AlSiSb in No. 156; r²SCAN; hole conductivity effective mass (directional harmonic mean): 0.205 mₑ
Mn₃Co in No. 59; MEAM (force field); average volume per atom: 11.9 Å3/atom